Q: What does r²SCAN give for Au2MnIn in Fm-3m (keeping the MgMnAu2 lattice)?
A: The density of states N(E) averaged over approximately EF ± 0.2 eV is 0.352 states/eV per atom, the Fermi-surface average of vF is 9.667 10⁵ m/s, the spin polarisation of the electronic states near the Fermi level is -30.57 % and the maximum local spin moment is 4.087 Bohr magnetons.

Q: What does PBEsol+DMFT give for AuMo3 in Pm-3n?
A: The largest persistent d-electron local moment in the paramagnet is 0.096 Bohr magnetons, the instantaneous d-shell moment (maximum over sites) is 1.782 Bohr magnetons and the mass enhancement factor is 1.123.